First-principles data

- complex of Nb(C2H5)2F3 with Zn(C2H5)F formed when Nb(C2H5)F4 and Zn(C2H5)2 exchange ligands in the gas phase, S = 0: ωB97X-D3(BJ) distance between the Zn and F atoms that become bonded in the reaction 1.97 angstrom, Zn-F MBO (bond formed on reaction) 0.37
- initial complex of Zr(C2H5)F3 with Zn(C2H5)2 on the gas-phase ligand-exchange pathway to Zr(C2H5)2F2 + Zn(C2H5)F, S = 0: ωB97X-D3(BJ) distance between the Zn and F atoms that become bonded in the reaction 2.80 angstrom, Zn-F MBO (bond formed on reaction) 0.04